Simulation summary

- hexagonal InN, substitutional carbon impurity at the nitrogen site, neutral, 1 unpaired electron, 1e20 defects/cm³: r2SCAN + T-matrix and Boltzmann transport (remark: this method missed its lab check; leaves out scattering by the defect's spin or reorientation; rough, as its electronic state depends on the k-points; sensitive to a small gap between the defect's levels) ⟨τph-def⁻¹⟩ at 0.5 THz (mass difference only) 6e-06 ns⁻¹, ⟨τph-def⁻¹⟩ at 1 THz (mass difference only) 9.3e-05 ns⁻¹, ⟨τph-def⁻¹⟩ at 1.5 THz (mass difference only) 0.00046 ns⁻¹, ⟨τph-def⁻¹⟩ at 2 THz (mass difference only) 0.0015 ns⁻¹, ⟨τph-def⁻¹⟩ at 3 THz (mass difference only) 0.0098 ns⁻¹, ⟨τph-def⁻¹⟩ at 4 THz (mass difference only) 0.0069 ns⁻¹